Relaxed structures from a DFT study of these cases:
- tris(methylcyclopentadienyl)yttrium adsorbed on a full inhibitor layer of aniline (bound by aniline → C6H6N* + ½ H2; 4.5 per nm²) on bare TiN(100)
- the reaction Y(MeCp)3 → C18H20Y* + H* (by C-H scission, on the surface's metal atoms; Y(MeCp)3 = tris(methylcyclopentadienyl)yttrium) at a full inhibitor layer of aniline (bound by aniline → C6H6N* + ½ H2; 4.5 per nm²) on bare TiN(100)
- the reaction Y(MeCp)3 → Y(MeCp)2* + MeCp* (Y(MeCp)3 = tris(methylcyclopentadienyl)yttrium) at a full inhibitor layer of aniline (bound by aniline → C6H6N* + ½ H2; 4.5 per nm²) on bare TiN(100)
- the reaction [C6H5N]H* + Y(MeCp)3 → [C6H5N]Y(MeCp)2* + MeCpH (Y(MeCp)3 = tris(methylcyclopentadienyl)yttrium) at a full inhibitor layer of aniline (bound by aniline → C6H6N* + ½ H2; 4.5 per nm²) on bare TiN(100)
- tris(methylcyclopentadienyl)yttrium adsorbed on a full inhibitor layer of aniline (bound by aniline → C6H6N* + ½ H2; 4.5 per nm²), less one molecule per cell, on bare TiN(100)
- the reaction [C6H5N]H* + Y(MeCp)3 → [C6H5N]Y(MeCp)2* + MeCpH (Y(MeCp)3 = tris(methylcyclopentadienyl)yttrium) at a full inhibitor layer of aniline (bound by aniline → C6H6N* + ½ H2; 4.5 per nm²), less one molecule per cell, on bare TiN(100)
- the reaction Y(MeCp)3 → Y(MeCp)2* + MeCp* (Y(MeCp)3 = tris(methylcyclopentadienyl)yttrium) at a full inhibitor layer of aniline (bound by aniline → C6H6N* + ½ H2; 4.5 per nm²), less one molecule per cell, on bare TiN(100)
- the reaction Y(MeCp)3 → C18H20Y* + H* (by C-H scission, on the surface's metal atoms; Y(MeCp)3 = tris(methylcyclopentadienyl)yttrium) at a full inhibitor layer of aniline (bound by aniline → C6H6N* + ½ H2; 4.5 per nm²), less one molecule per cell, on bare TiN(100)

They can include metastable forms and reference structures, such as a clean host or a free molecule. Learned potentials proposed many of the starting structures, and made any amorphous part.

A slab (C66H69N88Ti80Y), relaxed in r2SCAN+rVV10 with the first 80 atoms held:
304
Lattice="13.3585 0 0 0 13.3585 0 0 0 32.5" pbc="T T F"
N 0 0 6
N 6.679 0 6
Ti 4.676 0.668 6
Ti 11.355 0.668 6
N 2.672 1.336 6
N 9.351 1.336 6
Ti 0.668 2.004 6
Ti 7.347 2.004 6
N 5.343 2.672 6
N 12.023 2.672 6
Ti 3.34 3.34 6
Ti 10.019 3.34 6
N 1.336 4.008 6
N 8.015 4.008 6
Ti 6.011 4.676 6
Ti 12.691 4.676 6
N 4.008 5.343 6
N 10.687 5.343 6
Ti 2.004 6.011 6
Ti 8.683 6.011 6
N 0 6.679 6
N 6.679 6.679 6
Ti 4.676 7.347 6
Ti 11.355 7.347 6
N 2.672 8.015 6
N 9.351 8.015 6
Ti 0.668 8.683 6
Ti 7.347 8.683 6
N 5.343 9.351 6
N 12.023 9.351 6
Ti 3.34 10.019 6
Ti 10.019 10.019 6
N 1.336 10.687 6
N 8.015 10.687 6
Ti 6.011 11.355 6
Ti 12.691 11.355 6
N 4.008 12.023 6
N 10.687 12.023 6
Ti 2.004 12.691 6
Ti 8.683 12.691 6
Ti 0 0 8.112
Ti 6.679 0 8.112
N 4.676 0.668 8.112
N 11.355 0.668 8.112
Ti 2.672 1.336 8.112
Ti 9.351 1.336 8.112
N 0.668 2.004 8.112
N 7.347 2.004 8.112
Ti 5.343 2.672 8.112
Ti 12.023 2.672 8.112
N 3.34 3.34 8.112
N 10.019 3.34 8.112
Ti 1.336 4.008 8.112
Ti 8.015 4.008 8.112
N 6.011 4.676 8.112
N 12.691 4.676 8.112
Ti 4.008 5.343 8.112
Ti 10.687 5.343 8.112
N 2.004 6.011 8.112
N 8.683 6.011 8.112
Ti 0 6.679 8.112
Ti 6.679 6.679 8.112
N 4.676 7.347 8.112
N 11.355 7.347 8.112
Ti 2.672 8.015 8.112
Ti 9.351 8.015 8.112
N 0.668 8.683 8.112
N 7.347 8.683 8.112
Ti 5.343 9.351 8.112
Ti 12.023 9.351 8.112
N 3.34 10.019 8.112
N 10.019 10.019 8.112
Ti 1.336 10.687 8.112
Ti 8.015 10.687 8.112
N 6.011 11.355 8.112
N 12.691 11.355 8.112
Ti 4.008 12.023 8.112
Ti 10.687 12.023 8.112
N 2.004 12.691 8.112
N 8.683 12.691 8.112
Ti 11.38 0.65 10.223
Ti 4.7 0.651 10.221
N 2.678 1.329 10.237
N 9.358 1.328 10.238
Ti 0.67 2.003 10.231
Ti 7.349 2.002 10.231
N 5.337 2.679 10.242
N 12.017 2.678 10.242
Ti 3.311 3.355 10.222
Ti 9.991 3.355 10.222
Ti 6.056 4.688 10.229
Ti 12.736 4.687 10.23
N 4.007 5.343 10.248
N 10.687 5.343 10.248
Ti 1.96 6.003 10.222
Ti 8.64 6.004 10.22
Ti 4.699 7.33 10.222
Ti 11.379 7.33 10.222
N 2.678 8.008 10.236
N 9.357 8.008 10.238
Ti 0.67 8.682 10.231
Ti 7.349 8.683 10.231
N 5.337 9.358 10.242
N 12.017 9.357 10.242
Ti 3.311 10.034 10.222
Ti 9.99 10.035 10.223
Ti 6.057 11.367 10.231
Ti 12.735 11.366 10.23
N 4.008 12.022 10.248
N 10.687 12.022 10.25
Ti 1.961 12.682 10.221
Ti 8.64 12.682 10.223
N 6.677 0.007 10.259
N 13.356 0.007 10.259
N 1.338 4.001 10.256
N 8.018 4.001 10.254
N 6.676 6.687 10.258
N 13.356 6.686 10.259
N 1.338 10.68 10.255
N 8.017 10.681 10.256
Ti 2.665 1.342 12.223
Ti 9.344 1.342 12.223
Ti 5.351 2.663 12.223
Ti 12.03 2.663 12.225
Ti 4.001 5.345 12.238
Ti 10.681 5.345 12.238
Ti 2.662 8.02 12.224
Ti 9.342 8.02 12.225
Ti 5.351 9.343 12.224
Ti 12.031 9.341 12.223
Ti 4.001 12.025 12.237
Ti 10.682 12.025 12.241
N 4.646 0.669 12.326
N 11.327 0.668 12.33
N 0.672 2.006 12.332
N 7.35 2.007 12.333
N 3.361 3.331 12.336
N 10.04 3.331 12.334
N 6.004 4.68 12.338
N 12.684 4.679 12.343
N 2.014 6.015 12.326
N 8.694 6.018 12.322
N 4.645 7.348 12.326
N 11.325 7.347 12.328
N 0.67 8.685 12.331
N 7.349 8.685 12.332
N 3.361 10.011 12.332
N 10.04 10.011 12.337
N 6.005 11.359 12.343
N 12.687 11.357 12.339
N 2.016 12.695 12.326
N 8.694 12.695 12.328
Ti 1.37 4 12.54
Ti 8.048 4.005 12.527
Ti 6.649 6.672 12.52
Ti 13.329 6.669 12.526
Ti 1.37 10.682 12.537
Ti 8.049 10.681 12.538
Ti 13.335 13.349 12.519
Ti 6.65 13.35 12.526
H 9.474 1.755 14.439
H 9.558 8.439 14.446
H 2.889 8.451 14.39
N 6.575 0.183 14.495
N 13.275 0.173 14.492
H 2.841 1.732 14.451
N 1.437 4.036 14.504
N 8.119 4.078 14.488
N 6.583 6.853 14.49
N 13.269 6.856 14.494
N 1.446 10.719 14.502
N 8.109 10.713 14.504
H 5.17 4.573 14.602
H 11.828 4.595 14.627
H 11.901 11.242 14.579
H 5.156 11.268 14.613
H 0.463 0.981 14.786
H 7.125 0.993 14.778
H 1.05 4.923 14.824
H 7.747 4.975 14.797
H 0.475 7.657 14.774
H 7.133 7.662 14.776
H 1.062 11.603 14.836
H 7.712 11.593 14.828
C 2.455 2.023 15.427
C 9.11 2.061 15.417
C 2.5 8.705 15.373
C 9.147 8.707 15.419
C 5.224 5.118 15.539
C 11.89 11.804 15.507
C 1.761 3.241 15.571
C 8.438 3.291 15.56
C 11.898 5.143 15.562
C 5.944 6.328 15.591
C 12.632 6.345 15.603
C 1.796 9.913 15.553
C 8.431 9.912 15.567
C 5.219 11.809 15.552
C 5.94 13.02 15.6
C 12.597 13.022 15.575
H 3.357 6.949 16.245
H 9.914 0.312 16.346
H 10.01 6.979 16.342
H 3.293 0.286 16.355
C 2.831 7.877 16.435
C 2.764 1.219 16.514
C 9.413 1.259 16.505
C 9.463 7.9 16.503
H 4.183 3.605 16.633
H 10.803 10.299 16.565
C 11.295 11.26 16.635
H 10.852 3.642 16.67
C 4.692 4.558 16.692
C 11.371 4.591 16.722
H 4.207 10.281 16.65
C 4.707 11.238 16.708
C 12.637 0.325 16.82
C 6.052 6.97 16.842
C 6.054 0.301 16.852
H 6.572 1.252 16.908
H 13.156 1.276 16.894
C 1.424 3.625 16.889
C 8.117 3.692 16.876
C 12.759 6.989 16.851
H 6.575 7.917 16.898
H 13.299 7.928 16.902
C 1.483 10.268 16.885
C 8.072 10.277 16.884
H 0.911 4.569 17.041
H 7.618 4.644 17.025
H 7.537 11.208 17.039
H 0.961 11.204 17.066
C 2.509 8.248 17.734
C 2.417 1.616 17.8
C 9.084 1.674 17.79
C 9.093 8.279 17.789
C 4.827 5.193 17.922
C 11.524 5.229 17.949
C 1.848 9.456 17.946
C 4.86 11.865 17.941
C 11.341 11.926 17.853
C 12.015 13.143 17.931
C 1.752 2.831 17.973
C 8.442 2.899 17.962
C 5.51 6.406 17.983
C 12.22 6.435 17.999
C 8.399 9.476 17.965
C 5.529 13.087 17.997
H 2.669 0.992 18.647
H 9.32 1.047 18.638
H 2.771 7.606 18.565
H 9.334 7.645 18.633
H 10.854 11.5 18.721
H 4.41 4.744 18.815
H 11.112 4.785 18.847
H 4.472 11.4 18.839
H 5.645 0.243 18.945
H 12.045 0.333 18.866
H 5.617 6.926 18.929
H 12.347 6.956 18.943
H 1.482 3.165 18.969
H 8.181 3.241 18.958
H 1.601 9.759 18.956
H 8.097 9.783 18.96
H 0.753 12.775 19.549
H 12.756 10.366 19.612
H 8.56 12.095 19.66
H 2.292 11.99 19.827
C 1.403 12.383 20.333
H 9.815 13.152 20.278
H 10.082 9.81 20.433
H 13.19 1.433 20.583
H 11.45 1.757 20.632
C 13.162 10.36 20.615
C 8.945 12.552 20.574
H 8.194 13.252 20.945
H 1.733 13.216 20.956
C 0.736 11.307 21.128
C 12.371 1.773 21.22
C 9.847 10.241 21.397
H 12.57 2.822 21.462
H 12.293 8.518 21.494
C 12.94 9.374 21.596
C 9.285 11.53 21.616
C 1.041 10.912 22.448
C 12.248 0.961 22.472
Y 11.796 11.615 22.544
C 10.029 9.62 22.651
C 0.314 9.732 22.747
H 10.411 8.626 22.824
H 10.072 1.079 22.899
H 0.99 0.429 22.953
C 9.117 11.681 23.008
H 1.723 11.418 23.115
C 13.307 0.418 23.233
C 11.055 0.752 23.209
H 8.708 12.553 23.496
H 0.355 9.179 23.676
C 9.6 10.522 23.651
C 11.377 0.084 24.409
C 12.775 13.222 24.417
H 9.583 10.331 24.715
H 13.341 12.744 25.205
H 10.682 13.149 25.181

A slab (C66H69N88Ti80Y), relaxed in r2SCAN+rVV10 with the first 80 atoms held:
304
Lattice="13.3585 0 0 0 13.3585 0 0 0 32.5" pbc="T T F"
N 0 0 6
N 6.679 0 6
Ti 4.676 0.668 6
Ti 11.355 0.668 6
N 2.672 1.336 6
N 9.351 1.336 6
Ti 0.668 2.004 6
Ti 7.347 2.004 6
N 5.343 2.672 6
N 12.023 2.672 6
Ti 3.34 3.34 6
Ti 10.019 3.34 6
N 1.336 4.008 6
N 8.015 4.008 6
Ti 6.011 4.676 6
Ti 12.691 4.676 6
N 4.008 5.343 6
N 10.687 5.343 6
Ti 2.004 6.011 6
Ti 8.683 6.011 6
N 0 6.679 6
N 6.679 6.679 6
Ti 4.676 7.347 6
Ti 11.355 7.347 6
N 2.672 8.015 6
N 9.351 8.015 6
Ti 0.668 8.683 6
Ti 7.347 8.683 6
N 5.343 9.351 6
N 12.023 9.351 6
Ti 3.34 10.019 6
Ti 10.019 10.019 6
N 1.336 10.687 6
N 8.015 10.687 6
Ti 6.011 11.355 6
Ti 12.691 11.355 6
N 4.008 12.023 6
N 10.687 12.023 6
Ti 2.004 12.691 6
Ti 8.683 12.691 6
Ti 0 0 8.112
Ti 6.679 0 8.112
N 4.676 0.668 8.112
N 11.355 0.668 8.112
Ti 2.672 1.336 8.112
Ti 9.351 1.336 8.112
N 0.668 2.004 8.112
N 7.347 2.004 8.112
Ti 5.343 2.672 8.112
Ti 12.023 2.672 8.112
N 3.34 3.34 8.112
N 10.019 3.34 8.112
Ti 1.336 4.008 8.112
Ti 8.015 4.008 8.112
N 6.011 4.676 8.112
N 12.691 4.676 8.112
Ti 4.008 5.343 8.112
Ti 10.687 5.343 8.112
N 2.004 6.011 8.112
N 8.683 6.011 8.112
Ti 0 6.679 8.112
Ti 6.679 6.679 8.112
N 4.676 7.347 8.112
N 11.355 7.347 8.112
Ti 2.672 8.015 8.112
Ti 9.351 8.015 8.112
N 0.668 8.683 8.112
N 7.347 8.683 8.112
Ti 5.343 9.351 8.112
Ti 12.023 9.351 8.112
N 3.34 10.019 8.112
N 10.019 10.019 8.112
Ti 1.336 10.687 8.112
Ti 8.015 10.687 8.112
N 6.011 11.355 8.112
N 12.691 11.355 8.112
Ti 4.008 12.023 8.112
Ti 10.687 12.023 8.112
N 2.004 12.691 8.112
N 8.683 12.691 8.112
Ti 4.701 0.651 10.222
Ti 11.379 0.651 10.223
N 2.678 1.329 10.237
N 9.357 1.329 10.238
Ti 0.67 2.004 10.232
Ti 7.35 2.003 10.233
N 5.338 2.678 10.242
N 12.017 2.678 10.242
Ti 3.311 3.355 10.223
Ti 9.99 3.355 10.224
Ti 6.056 4.687 10.23
Ti 12.736 4.687 10.231
N 4.007 5.343 10.25
N 10.687 5.343 10.25
Ti 1.96 6.004 10.223
Ti 8.64 6.005 10.223
Ti 4.7 7.331 10.223
Ti 11.379 7.331 10.224
N 2.678 8.008 10.238
N 9.357 8.009 10.239
Ti 0.67 8.682 10.233
Ti 7.349 8.682 10.233
N 5.338 9.358 10.242
N 12.017 9.357 10.242
Ti 3.31 10.034 10.224
Ti 9.99 10.034 10.224
Ti 6.056 11.366 10.231
Ti 12.736 11.365 10.231
N 4.008 12.022 10.249
N 10.687 12.022 10.25
Ti 1.961 12.683 10.222
Ti 8.64 12.684 10.223
N 6.677 0.006 10.26
N 13.357 0.006 10.259
N 1.338 4.002 10.256
N 8.018 4.002 10.256
N 6.677 6.686 10.259
N 13.356 6.685 10.261
N 1.338 10.68 10.256
N 8.017 10.681 10.256
Ti 2.664 1.342 12.223
Ti 9.342 1.342 12.225
Ti 5.353 2.663 12.224
Ti 12.033 2.663 12.224
Ti 4.002 5.345 12.239
Ti 10.681 5.345 12.239
Ti 2.663 8.021 12.225
Ti 9.341 8.021 12.228
Ti 5.353 9.342 12.225
Ti 12.032 9.342 12.224
Ti 4.001 12.024 12.239
Ti 10.681 12.025 12.239
N 4.646 0.669 12.326
N 11.325 0.669 12.327
N 0.672 2.007 12.329
N 7.35 2.007 12.332
N 3.362 3.33 12.335
N 10.041 3.331 12.334
N 6.005 4.679 12.339
N 12.684 4.679 12.343
N 2.015 6.015 12.325
N 8.695 6.017 12.324
N 4.645 7.348 12.326
N 11.325 7.348 12.328
N 0.671 8.684 12.332
N 7.35 8.685 12.332
N 3.361 10.011 12.336
N 10.041 10.012 12.334
N 6.005 11.358 12.343
N 12.684 11.357 12.343
N 2.016 12.694 12.325
N 8.695 12.696 12.325
Ti 1.37 4.001 12.535
Ti 8.05 4.005 12.532
Ti 6.649 6.668 12.52
Ti 13.328 6.667 12.524
Ti 1.369 10.681 12.538
Ti 8.051 10.684 12.534
Ti 6.649 13.347 12.522
Ti 13.331 13.345 12.511
H 2.831 1.722 14.442
H 9.535 1.765 14.426
H 2.862 8.432 14.42
H 9.64 8.488 14.424
N 6.579 0.173 14.489
N 13.272 0.178 14.481
N 1.442 4.037 14.499
N 8.124 4.057 14.496
N 6.581 6.847 14.487
N 13.265 6.846 14.494
N 1.43 10.714 14.502
N 8.122 10.716 14.499
H 5.159 4.568 14.597
H 11.832 4.577 14.621
H 5.137 11.267 14.617
H 11.841 11.268 14.642
H 0.47 0.985 14.755
H 7.139 0.976 14.772
H 1.061 4.926 14.82
H 7.741 4.945 14.817
H 0.464 7.651 14.776
H 7.137 7.651 14.776
H 1.039 11.597 14.828
H 7.709 11.586 14.831
C 2.458 2.02 15.42
C 9.14 2.039 15.403
C 2.476 8.705 15.401
C 9.191 8.715 15.39
C 5.219 5.111 15.535
C 1.776 3.245 15.566
C 8.451 3.258 15.559
C 11.906 5.119 15.559
C 5.942 6.319 15.588
C 12.637 6.323 15.603
C 1.773 9.916 15.562
C 8.449 9.903 15.551
C 5.201 11.818 15.551
C 11.887 11.842 15.563
C 5.936 13.019 15.595
C 12.616 13.049 15.587
H 3.287 0.278 16.345
H 9.958 0.285 16.313
H 3.338 6.967 16.304
H 10.057 6.977 16.291
C 2.773 1.217 16.507
C 9.442 1.222 16.481
C 2.807 7.895 16.478
C 9.493 7.886 16.462
H 4.19 3.591 16.63
H 10.868 3.61 16.662
C 4.695 4.546 16.69
C 11.384 4.56 16.718
H 4.154 10.317 16.656
H 10.823 10.368 16.691
C 4.667 11.268 16.709
C 11.335 11.321 16.726
C 6.054 0.308 16.842
C 12.708 0.375 16.816
C 6.056 6.956 16.839
H 6.588 1.25 16.892
H 13.237 1.322 16.85
C 1.463 3.642 16.886
C 8.117 3.635 16.879
C 12.766 6.961 16.854
H 6.581 7.902 16.895
H 13.302 7.902 16.907
C 8.058 10.233 16.869
C 1.449 10.288 16.887
H 0.964 4.592 17.04
H 7.609 4.58 17.039
H 7.503 11.151 17.033
H 0.929 11.227 17.05
C 9.085 8.226 17.746
C 2.447 1.627 17.795
C 9.093 1.61 17.769
C 2.478 8.285 17.77
C 4.84 5.175 17.922
C 11.54 5.192 17.948
C 8.371 9.409 17.935
C 4.816 11.906 17.936
C 11.458 11.999 17.934
C 8.442 2.828 17.956
C 1.803 2.851 17.969
C 5.52 6.39 17.983
C 12.23 6.401 18.001
C 1.809 9.493 17.962
C 5.509 13.114 17.988
C 12.139 13.214 17.963
H 2.702 1.002 18.643
H 9.322 0.965 18.606
H 9.315 7.575 18.581
H 2.745 7.658 18.611
H 4.43 4.721 18.815
H 11.131 4.743 18.845
H 4.397 11.465 18.833
H 11.029 11.582 18.838
H 5.625 0.28 18.93
H 12.221 0.413 18.889
H 5.636 6.906 18.93
H 12.355 6.92 18.946
H 8.041 9.687 18.929
H 1.557 3.198 18.966
H 8.171 3.153 18.955
H 1.564 9.821 18.966
H 8.748 12.136 19.363
H 0.548 12.064 19.827
H 10.171 9.895 20.005
H 7.283 11.75 20.247
H 0.39 1.151 20.267
H 10.585 1.429 20.42
H 12.893 9.64 20.382
C 8.298 12.145 20.359
H 13.151 2.776 20.559
H 8.199 13.187 20.672
C 0.472 11.618 20.81
C 9.943 10.236 21.005
C 0.068 1.841 21.053
C 13.311 10.331 21.1
C 9.086 11.326 21.334
C 10.934 1.21 21.421
H 0.934 2.046 21.684
C 12.278 1.333 21.867
C 0.917 12.185 22.025
H 1.376 13.155 22.141
C 10.365 9.62 22.199
Y 11.569 12.031 22.152
H 11.006 8.757 22.27
H 9.05 0.786 22.517
C 10.121 0.902 22.533
C 0.058 10.129 22.491
C 9.017 11.383 22.742
H 13.124 9.243 23.036
C 0.646 11.282 23.073
C 12.287 1.037 23.243
C 9.825 10.35 23.278
H 8.439 12.089 23.319
C 10.956 0.758 23.658
H 13.159 1.059 23.881
H 9.951 10.124 24.329
C 1.02 11.444 24.513
H 10.635 0.534 24.666
H 2.012 11.025 24.707
H 1.052 12.494 24.808
H 0.322 10.928 25.176

A slab (C66H69N88Ti80Y), relaxed in r2SCAN+rVV10 with the first 80 atoms held:
304
Lattice="13.3585 0 0 0 13.3585 0 0 0 32.5" pbc="T T F"
N 0 0 6
N 6.679 0 6
Ti 4.676 0.668 6
Ti 11.355 0.668 6
N 2.672 1.336 6
N 9.351 1.336 6
Ti 0.668 2.004 6
Ti 7.347 2.004 6
N 5.343 2.672 6
N 12.023 2.672 6
Ti 3.34 3.34 6
Ti 10.019 3.34 6
N 1.336 4.008 6
N 8.015 4.008 6
Ti 6.011 4.676 6
Ti 12.691 4.676 6
N 4.008 5.343 6
N 10.687 5.343 6
Ti 2.004 6.011 6
Ti 8.683 6.011 6
N 0 6.679 6
N 6.679 6.679 6
Ti 4.676 7.347 6
Ti 11.355 7.347 6
N 2.672 8.015 6
N 9.351 8.015 6
Ti 0.668 8.683 6
Ti 7.347 8.683 6
N 5.343 9.351 6
N 12.023 9.351 6
Ti 3.34 10.019 6
Ti 10.019 10.019 6
N 1.336 10.687 6
N 8.015 10.687 6
Ti 6.011 11.355 6
Ti 12.691 11.355 6
N 4.008 12.023 6
N 10.687 12.023 6
Ti 2.004 12.691 6
Ti 8.683 12.691 6
Ti 0 0 8.112
Ti 6.679 0 8.112
N 4.676 0.668 8.112
N 11.355 0.668 8.112
Ti 2.672 1.336 8.112
Ti 9.351 1.336 8.112
N 0.668 2.004 8.112
N 7.347 2.004 8.112
Ti 5.343 2.672 8.112
Ti 12.023 2.672 8.112
N 3.34 3.34 8.112
N 10.019 3.34 8.112
Ti 1.336 4.008 8.112
Ti 8.015 4.008 8.112
N 6.011 4.676 8.112
N 12.691 4.676 8.112
Ti 4.008 5.343 8.112
Ti 10.687 5.343 8.112
N 2.004 6.011 8.112
N 8.683 6.011 8.112
Ti 0 6.679 8.112
Ti 6.679 6.679 8.112
N 4.676 7.347 8.112
N 11.355 7.347 8.112
Ti 2.672 8.015 8.112
Ti 9.351 8.015 8.112
N 0.668 8.683 8.112
N 7.347 8.683 8.112
Ti 5.343 9.351 8.112
Ti 12.023 9.351 8.112
N 3.34 10.019 8.112
N 10.019 10.019 8.112
Ti 1.336 10.687 8.112
Ti 8.015 10.687 8.112
N 6.011 11.355 8.112
N 12.691 11.355 8.112
Ti 4.008 12.023 8.112
Ti 10.687 12.023 8.112
N 2.004 12.691 8.112
N 8.683 12.691 8.112
Ti 4.695 0.649 10.221
Ti 11.381 0.654 10.219
N 2.678 1.329 10.233
N 9.359 1.337 10.243
Ti 0.676 2.005 10.222
Ti 7.346 2.002 10.227
N 5.338 2.676 10.246
N 12.017 2.681 10.24
Ti 3.314 3.349 10.222
Ti 9.984 3.365 10.229
Ti 6.059 4.679 10.233
Ti 12.737 4.692 10.23
N 4.012 5.339 10.243
N 10.684 5.344 10.248
Ti 1.97 6.003 10.224
Ti 8.637 6.01 10.231
Ti 4.711 7.326 10.22
Ti 11.369 7.33 10.222
N 2.682 8.01 10.241
N 9.353 8.008 10.242
Ti 0.668 8.669 10.235
Ti 7.35 8.677 10.227
N 5.342 9.359 10.242
N 12.015 9.354 10.228
Ti 3.324 10.035 10.242
Ti 9.986 10.035 10.221
Ti 6.054 11.371 10.227
Ti 12.72 11.362 10.227
N 4.007 12.022 10.25
N 10.684 12.025 10.237
Ti 1.967 12.69 10.238
Ti 8.648 12.69 10.217
N -0.001 0.005 10.252
N 6.678 0.007 10.257
N 1.341 4.002 10.254
N 8.016 4.005 10.265
N 6.678 6.681 10.26
N 13.357 6.684 10.26
N 1.337 10.679 10.255
N 8.016 10.684 10.254
Ti 2.65 1.33 12.233
Ti 9.357 1.348 12.227
Ti 5.346 2.652 12.232
Ti 12.037 2.667 12.219
Ti 4.012 5.332 12.237
Ti 10.682 5.35 12.231
Ti 2.676 8.027 12.22
Ti 12.016 9.336 12.197
Ti 5.349 9.355 12.229
Ti 4.002 12.026 12.245
Ti 10.686 12.042 12.241
N 4.653 0.666 12.328
N 11.34 0.683 12.324
N 0.667 2.004 12.309
N 7.346 2.001 12.306
N 3.362 3.328 12.326
N 12.691 4.679 12.341
N 2.023 6.014 12.325
N 11.333 7.348 12.333
N 4.667 7.357 12.309
Ti 9.327 8.018 12.251
N 0.668 8.679 12.342
N 7.346 8.683 12.306
N 10.037 10.023 12.316
N 12.671 11.341 12.324
N 6.014 11.365 12.349
N 8.703 12.699 12.312
N 10.04 3.345 12.361
N 6.003 4.662 12.356
N 8.683 6.027 12.355
N 3.353 10.015 12.401
Ti 1.36 10.688 12.362
N 2.008 12.69 12.377
Ti 1.372 3.991 12.509
Ti 13.352 6.678 12.495
Ti 8.047 10.686 12.493
Ti 13.326 13.347 12.453
Ti 6.671 13.355 12.508
Ti 8.01 3.999 12.557
Ti 6.635 6.691 12.566
H 3.788 6.428 14.249
H 9.998 8.689 14.191
H 3.065 1.728 14.328
N 13.207 0.051 14.477
N 6.71 0.246 14.471
N 1.445 3.905 14.481
N 8.19 3.86 14.532
H 11.933 4.625 14.498
N 6.476 6.769 14.526
N 0.004 6.862 14.52
H 0.078 10.038 14.545
N 8.065 10.551 14.472
H 10.979 11.853 14.505
N 0.849 10.698 14.636
H 5.104 11.452 14.591
H 0.418 11.643 14.631
H 7.244 1.074 14.724
H 5.527 3.505 14.673
H 0.628 0.595 14.846
H 9.166 3.978 14.793
H 0.551 7.661 14.823
H 0.986 4.729 14.858
H 7.39 6.939 14.945
H 7.44 11.229 14.901
C 9.382 8.598 15.083
C 10.982 12.699 15.201
C 12.141 0.132 15.343
C 2.553 1.882 15.277
C 4.183 6.307 15.252
H 2.339 8.591 15.424
C 8.465 9.629 15.392
C 1.81 3.062 15.492
C 12.042 5.068 15.482
C 5.548 6.542 15.513
C 5.332 11.911 15.55
C 6.05 3.433 15.625
C 12.809 6.245 15.612
C 6.177 13.037 15.599
C 7.437 3.66 15.67
H 10.387 6.82 15.718
C 1.432 10.479 15.932
H 9.018 12.242 15.905
H 2.249 5.859 16.023
C 9.698 7.603 16.001
H 3.426 0.109 16.1
C 9.897 12.853 16.057
C 2.12 9.306 16.213
C 2.844 0.999 16.308
C 3.291 6.009 16.271
C 12.182 1.01 16.444
H 10.981 3.499 16.44
H 13.073 1.607 16.596
C 11.514 4.428 16.588
H 4.227 10.457 16.642
H 4.254 3.083 16.715
C 7.981 9.667 16.72
C 4.848 11.336 16.714
H 0.672 12.322 16.737
C 5.322 3.219 16.781
C 1.455 3.341 16.833
C 6.488 0.198 16.871
H 7.124 1.073 16.924
C 8.04 3.671 16.944
C 5.938 6.507 16.868
C 13.009 6.735 16.923
C 1.222 11.414 16.946
H 9.1 3.88 17.015
H 0.91 4.252 17.049
H 7.307 10.466 17.011
C 9.945 0.4 17.11
H 6.98 6.668 17.101
H 0.243 7.633 17.062
C 11.111 1.131 17.311
C 9.166 7.631 17.28
C 2.553 9.05 17.51
H 10.827 10.603 17.454
C 2.445 1.277 17.61
C 3.709 5.934 17.591
C 8.338 8.696 17.635
H 3.091 8.136 17.715
H 9.099 0.517 17.774
H 11.501 8.906 17.777
C 1.774 2.471 17.862
C 11.704 4.931 17.871
C 5.045 6.207 17.877
C 5.94 3.21 18.027
C 12.463 6.09 18.02
H 9.412 6.849 17.988
C 5.165 11.864 17.959
C 5.988 12.985 18.025
H 11.185 1.819 18.148
C 7.306 3.447 18.099
C 11.401 9.937 18.087
C 1.669 11.16 18.233
H 2.693 0.591 18.409
H 3.006 5.679 18.376
C 2.319 9.968 18.524
H 7.933 8.747 18.638
H 11.288 4.425 18.735
H 8.795 11.858 18.81
H 1.48 2.727 18.874
H 5.354 3.038 18.922
H 5.404 6.157 18.899
H 4.779 11.405 18.861
H 6.252 0.056 18.986
H 12.639 6.496 19.011
H 1.468 11.88 19.017
H 7.812 3.463 19.06
C 12.063 10.412 19.205
H 11.485 12.566 19.269
H 2.649 9.758 19.535
C 11.947 11.733 19.775
H 7.838 6.814 19.865
H 7.027 10.187 19.935
C 8.623 11.744 19.87
H 10.477 6.805 20.046
H 13.045 8.582 20.03
C 12.768 9.612 20.18
C 7.714 10.829 20.468
H 6.966 8.03 20.8
H 9.968 13.255 20.792
C 7.689 7.215 20.869
C 9.235 12.473 20.906
C 10.282 7.308 20.984
Y 10.238 10.012 21.024
C 12.487 11.707 21.057
C 13.001 10.393 21.306
H 7.224 6.424 21.465
C 8.99 7.634 21.482
H 12.543 12.54 21.745
H 12.307 7.537 21.875
C 11.241 7.677 21.948
C 7.759 10.997 21.866
C 8.744 11.98 22.139
H 0.141 10.079 22.212
H 6.46 9.429 22.588
C 9.177 8.245 22.74
C 6.796 10.431 22.858
H 5.905 11.065 22.912
C 10.566 8.29 23.022
H 8.991 12.361 23.121
H 8.395 8.573 23.405
H 11.017 8.668 23.929
H 7.221 10.391 23.862
